Calculated properties

- HfTiSi2 [R-3m], (11-20) surface, 5.7 Å film: PBEsol surface energy 2.22 J/m²
- Al2AsBi (11-20) surface [R3m], 8.4 Å film: PBE+D3 ionization potential 4.51 eV
- TiHf2S3Se3 [Cm]: MACE-MPA-0+D3(BJ) (machine-learned potential) volume 21.7 Å³ per atom
- Ni4Pd [R-3m]: MACE-MPA-0 (machine-learned potential) lowest optical phonon at the zone centre (negative if imaginary) 76.35 cm⁻¹
- ZnK4As2 (11-20) surface [R-3m], 14.2 Å film: PBEsol ionization potential 2.89 eV
- LuYO3 [P3m1]: PBE volume 13.2 Å³ per atom
- NaAg3Ge2S6 [P1]: rSCAN (remark: doubtful) hole mass (harmonic mean over directions) 3.154 m_e
- HfTaSi [Pnma], neutral Si vacancy, 24-atom cell: PBE density of states within about 0.4 eV of the Fermi level 0.583 states/eV per atom
- Nb3TaN4O4 [Cm]: MACE-MPA-0 (machine-learned potential) bulk modulus 192 GPa
- GaAl2In5Te8 [C2]: r²SCAN0 (remark: doubtful: it includes the strain energy of another functional's geometry) energy of mixing from In5Ga3Te8 and In5Al3Te8 in the C2 structure -37.24 meV/atom
- BiTlTe2 (11-20) surface [R-3m], 11.2 Å film: PBE (remark: doubtful: it includes the strain energy of another functional's geometry) surface energy 0.33 J/m²
- HfZrO4, (010) film, about 10 Å thick (on the ordered crystal's own axes): PBE calculated smallest direct gap 3.438 eV